Computed values

## Hf2GaSb3 in P-4m2
r2SCAN meta-GGA results
worst-axis ρ_0λ: 74.9 ×10⁻¹⁶ Ω m²

## Ca3In2Sn in Cmmm
r2SCAN meta-GGA results
worst-axis ρ_0λ: 44.5 ×10⁻¹⁶ Ω m²